First-principles data

With HSE06, we obtain for K4In3GaS8 in P1 (remark: doubtful: it includes the strain energy of another functional's geometry) a mixing enthalpy with respect to Pna21 KInS₂ and Pna21 KGaS₂ of 1.344 meV/atom. With HSE06, we obtain for potassium indium gallium sulfide (K₄InGa₃S₈) in #1 (remark: doubtful: it includes the strain energy of another functional's geometry) a mixing enthalpy with respect to Pna21 KInS₂ and Pna21 KGaS₂ of 1.858 meV/atom.